First-principles data

1. hexagonal ordered KSe0.5S0.5 (P63mc, #186), +1.5% biaxial strain parallel to (0001): r2SCAN meta-GGA low-frequency dielectric constant 6.7
2. rhombohedral Mg4ZnS3Se2 (R3m, #160), -1% biaxial strain parallel to (0001): r2SCAN meta-GGA low-frequency dielectric constant 6.9
3. tetragonal In3GaAl2P6 (P-4m2, #115): GGA-PBEsol low-frequency dielectric constant 12.5
4. AgInGeSe4 (I-4): r2SCAN meta-GGA low-frequency dielectric constant 10.6
5. tetragonal Fr2NbSeCl5 (I4mm, #107), -3% uniaxial strain parallel to [001]: r2SCAN meta-GGA low-frequency dielectric constant 6.4
6. RbAgSc2S4 (P-6m2): GGA-PBEsol low-frequency dielectric constant 21.5
7. monoclinic Na2MgZrSe4 (P2/m, #10): r2SCAN meta-GGA (remark: doubtful) low-frequency dielectric constant 27.6
8. K2CdSnS4 (I-42m), at 4.5 GPa: GGA-PBEsol low-frequency dielectric constant 8.9
9. BeGeN2 (I-42d): GGA-PBEsol low-frequency dielectric constant 9.5
10. tetragonal LuSi2TaO8 (I-4m2, #119): GGA-PBEsol low-frequency dielectric constant 12.6
11. Ag3In2GaO6 (C2/m): r2SCAN+D4 (remark: doubtful) low-frequency dielectric constant 9.2
12. AuGeAs (R3m): r2SCAN meta-GGA low-frequency dielectric constant 12.6